Calculated properties

Q: What does HSE06 + spin-orbit coupling give for electrons in BaSr3Si2 in Pmc21?
A: The (S²σ/τ)_max at T = 300 K is 4.4 ×10¹⁰ W/(m K² s).

Task: estimate the HSE06 + spin-orbit coupling result for free holes in Al3ScC3 in P63/mmc.
Answer: peak τ-scaled power factor σS²/τ at 300 K under the constraint abs(S) ≥ 100 μV K⁻¹ 4.4 ×10¹⁰ W/(m K² s) and peak τ-scaled power factor σS²/τ at 600 K under the constraint abs(S) ≥ 100 μV K⁻¹ 12 ×10¹⁰ W/(m K² s)

Task: estimate the r2SCAN + spin-orbit coupling result for free holes in paraelectric hexagonal GaYO3.
Answer: (S²σ/τ)_max at T = 300 K 8.8 ×10¹⁰ W/(m K² s)

Q: What does r2SCAN + spin-orbit coupling give for electrons in Al5C3N in P63mc (remark: The undoped crystal's own electrons and holes change the coefficient by 10 μV/K or more up to 10¹⁸ per cm³ at 900 K, and the second set's often at heavier doping and lower temperature too. Those values hang on the gap, and on giving electrons and holes the same relaxation time. r2SCAN usually makes a gap too narrow. HSE06 gives these bands a gap of 1.62 eV)?
A: The (S²σ/τ)_max at T = 300 K is 10 ×10¹⁰ W/(m K² s), the (S²σ/τ)_max at T = 600 K is 29 ×10¹⁰ W/(m K² s) and the (S²σ/τ)_max at T = 900 K is 46 ×10¹⁰ W/(m K² s).

Q: What does r2SCAN + spin-orbit coupling give for conduction electrons in Bi3O2S3 in I4/mmm (remark: The undoped crystal's own electrons and holes change the coefficient by 10 μV/K or more up to 10¹⁹ per cm³ at 300 K, up to 10¹⁹ at 600 K and up to 10²⁰ at 900 K, and the second set's often at heavier doping and lower temperature too. Those values hang on the gap, and on giving electrons and holes the same relaxation time. r2SCAN usually makes a gap too narrow. HSE06 gives these bands a gap of 0.36 eV)?
A: The (S²σ/τ)_max at T = 300 K is 8.8 ×10¹⁰ W/(m K² s), the (S²σ/τ)_max at T = 600 K is 14 ×10¹⁰ W/(m K² s) and the (S²σ/τ)_max at T = 900 K is 30 ×10¹⁰ W/(m K² s).

Q: What does HSE06 + spin-orbit coupling give for free holes in Sn5SeS4 in C2/m?
A: The (S²σ/τ)_max at T = 600 K is 42 ×10¹⁰ W/(m K² s) and the (S²σ/τ)_max at T = 900 K is 80 ×10¹⁰ W/(m K² s).

Q: What does r2SCAN + spin-orbit coupling give for electrons in SnGe4Te4Se in R3m (remark: The undoped crystal's own electrons and holes change the coefficient by 10 μV/K or more up to 10¹⁸ per cm³ at 600 K and up to 10¹⁹ at 900 K, and the second set's often at heavier doping and lower temperature too. Those values hang on the gap, and on giving electrons and holes the same relaxation time. r2SCAN usually makes a gap too narrow. HSE06 gives these bands a gap of 0.61 eV)?
A: The peak τ-scaled power factor σS²/τ at 300 K under the constraint abs(S) ≥ 100 μV K⁻¹ is 13 ×10¹⁰ W/(m K² s).

Task: estimate the HSE06 + spin-orbit coupling result for free holes in TiCa4N4 in P-1.
Answer: (S²σ/τ)_max at T = 600 K 17 ×10¹⁰ W/(m K² s) and (S²σ/τ)_max at T = 900 K 22 ×10¹⁰ W/(m K² s)

Q: What does HSE06 + spin-orbit coupling give for free holes in Sr3BO3P in P63/mmc?
A: The (S²σ/τ)_max at T = 900 K is 57 ×10¹⁰ W/(m K² s).

Q: What does HSE06 + spin-orbit coupling give for conduction electrons in Pt2TeSe3 in C2/m?
A: The peak τ-scaled power factor σS²/τ at 600 K under the constraint abs(S) ≥ 100 μV K⁻¹ is 41 ×10¹⁰ W/(m K² s).

Task: estimate the r2SCAN + spin-orbit coupling result for free holes in In2Zn4O7 in P63/mmc (remark: The undoped crystal's own electrons and holes change the coefficient by 10 μV/K or more up to 10¹⁸ per cm³ at 900 K, and the second set's often at heavier doping and lower temperature too. Those values hang on the gap, and on giving electrons and holes the same relaxation time. r2SCAN usually makes a gap too narrow).
Answer: (S²σ/τ)_max at T = 300 K 11 ×10¹⁰ W/(m K² s), (S²σ/τ)_max at T = 600 K 23 ×10¹⁰ W/(m K² s) and (S²σ/τ)_max at T = 900 K 31 ×10¹⁰ W/(m K² s)

Q: What does HSE06 + spin-orbit coupling give for holes in CsC2N5 in C2/c (remark: The holes are so heavy that they may hop rather than move in bands, which the calculation assumes)?
A: The (S²σ/τ)_max at T = 300 K is 9.9 ×10¹⁰ W/(m K² s), the (S²σ/τ)_max at T = 600 K is 12 ×10¹⁰ W/(m K² s) and the (S²σ/τ)_max at T = 900 K is 11 ×10¹⁰ W/(m K² s).

Q: What does HSE06 + spin-orbit coupling give for free holes in double perovskite InCa2SbO6 (remark: The holes are so heavy that they may hop rather than move in bands, which the calculation assumes)?
A: The (S²σ/τ)_max at T = 300 K is 15 ×10¹⁰ W/(m K² s), the (S²σ/τ)_max at T = 600 K is 18 ×10¹⁰ W/(m K² s) and the (S²σ/τ)_max at T = 900 K is 17 ×10¹⁰ W/(m K² s).

Task: estimate the r2SCAN + spin-orbit coupling result for free holes in Cd5Te4Se in P3m1 (remark: The undoped crystal's own electrons and holes change the coefficient by 10 μV/K or more up to 10¹⁹ per cm³ at 900 K, and the second set's often at heavier doping and lower temperature too. Those values hang on the gap, and on giving electrons and holes the same relaxation time. r2SCAN usually makes a gap too narrow. HSE06 gives these bands a gap of 0.89 eV).
Answer: (S²σ/τ)_max at T = 300 K 2.9 ×10¹⁰ W/(m K² s), (S²σ/τ)_max at T = 600 K 9.4 ×10¹⁰ W/(m K² s) and (S²σ/τ)_max at T = 900 K 18 ×10¹⁰ W/(m K² s)

Task: estimate the HSE06 + spin-orbit coupling result for conduction electrons in SrBa3Si2O8 in P-3m1.
Answer: (S²σ/τ)_max at T = 300 K 12 ×10¹⁰ W/(m K² s), (S²σ/τ)_max at T = 600 K 33 ×10¹⁰ W/(m K² s) and (S²σ/τ)_max at T = 900 K 54 ×10¹⁰ W/(m K² s)

Task: estimate the r2SCAN + spin-orbit coupling result for free holes in Zn4MgS5 in P3m1.
Answer: peak τ-scaled power factor σS²/τ at 300 K under the constraint abs(S) ≥ 100 μV K⁻¹ 4.1 ×10¹⁰ W/(m K² s)